Computed values

Within r2SCAN on HSE06 geometries, a Si self-interstitial (Siᵢ) in beta-Si₃N₄ (+3 charge state, S = 1/2, symmetry close to Cs) is found to have a combined contribution of all nitrogen atoms to the net spin magnetisation of 0.42 electrons and a combined contribution of all silicon atoms to the net spin magnetisation of 0.58 electrons.